Simulation summary

Within HISS, interstitial O near the a-HfO$_{2}$/a-InGa$_{3}$Zn$_{2}$O$_{8}$ interface (0.3 Å deep in a-InGa$_{3}$Zn$_{2}$O$_{8}$ from interface 1, 1 O + 2 Zn bonded in charge state +1, 2 Hf + 2 Zn bonded in charge state -2) (remark: one site in one model; a metastable level in HSE06; includes a wider rearrangement of the stack; the same calculation in HSE06 missed its lab check) is found to have a Fermi level above the amorphous InGa$_{3}$Zn$_{2}$O$_{8}$ VBM at which charge states 0 and -1 have equal formation energy of 2.60 eV and a Fermi level above the amorphous InGa$_{3}$Zn$_{2}$O$_{8}$ VBM at which charge states -1 and -2 have equal formation energy of 2.06 eV.
Within HISS, N_O defect near the interface between amorphous Al$_{2}$O$_{3}$ and the amorphous InGa$_{3}$Zn$_{2}$O$_{8}$ beneath it (site in the amorphous InGa$_{3}$Zn$_{2}$O$_{8}$ film, 0.2 Å off interface 1, bonds to 1 aluminum, 1 gallium and 1 zinc) (remark: one site in one model; a metastable level in HSE06; the glass itself may hold the carrier; includes a wider rearrangement of the stack; not converged with the cell's size; the same calculation in HSE06 missed its lab check) is found to have a Fermi level above the amorphous InGa$_{3}$Zn$_{2}$O$_{8}$ VBM at which charge states +2 and +1 have equal formation energy of 3.01 eV.